Simulation summary

Calculations on AlTe in R3m (at 4 GPa) with r2SCAN+D3(BJ) yield a lattice constant a of 3.975 Å, a lattice constant c of 24.48 Å, a density of 4.599 g/cm³, a mean distance to the nearest neighbour of 2.566 Å, a shortest distance from Al to its first shell of neighbours of 2.507 Å and a longest distance from Al to its first shell of neighbours of 2.627 Å. Calculations on CaPb2SnTe4 in P4/mmm (+1.2% (001) biaxial strain) with r2SCAN meta-GGA yield a strain normal to the (001) plane of -0.175 %.